DFT results

Within RPBE//r2SCAN+rVV10, the reaction O-H* + FeCp2 → O-Fe(C5H5)* + CpH (first ligand exchange) on hydroxylated α-Al2O3(0001), with 15.3 bridging OH per nm² (1.37 nm² cell) (remark: not checked against measurements) is found to have an adsorption energy of the reactant before it reacts (negative values mean binding) of 0.21 eV, a reaction energy ΔE, separated reactants → separated products of 2.33 eV, a reaction energy ΔE, separated reactants → separated products, at the most favorable site found of 1.97 eV, a ΔE_rxn from the separated reactants to the adsorbed products, prior to desorption of 2.61 eV and a desorption energy of the gaseous product of -0.27 eV.
The reaction H(g) + SiH3* → SiH2* + H2(g) (abstraction by a radical) at a surface Si atom on 4H-SiC(0001) with H on all other sites (a neighbouring Si bears H, 0.98 nm² cell) was studied in HSE06-D3(BJ)//r2SCAN+rVV10 (remark: not checked against measurements), where its adsorption energy of the reactant before it reacts (negative values mean binding) equals -0.01 eV, its reaction energy ΔE, separated reactants → separated products equals -0.82 eV, its ΔE_rxn from the separated reactants to the adsorbed products, prior to desorption equals -0.88 eV and its desorption energy of the gaseous product equals 0.06 eV.